First-principles data

* C2H4 adsorbed on Ni-terminated δ-Ni2Si(100) (axes b < a < c): detailed balance with unit sticking on RPBE//rev-vdW-DF2 (remark: the same calculation in rev-vdW-DF2 missed its lab check on binding energies) log10 of the desorption rate constant in s⁻¹ (200 °C) 8.3, log10 of the desorption rate constant in s⁻¹ (300 °C) 9.6, log10 of the desorption rate constant in s⁻¹ (400 °C) 10.5